Simulation summary

| crystal | symmetry | case | method | remark | emission FWHM at 300 K for electron capture in charge state +2 [eV] |
|---|---|---|---|---|---|
| Ba4TiN4 | P-1 | missing N atom, site 2i at 0.08 0.64 0.14 | r2SCAN with HSE06 band edges | further charges may be stable | 0.32 |